DFT results

Formula	Space group	Method	Transverse elastic wave velocity in the polycrystal [km/s]	Debye temperature Θ_D from the average sound velocity [K]
GaAl4BP6	P3m1, #156	PBEsol	4.250	528.4
In4P2AsSb	Pmm2	r2SCAN	2.372	257.5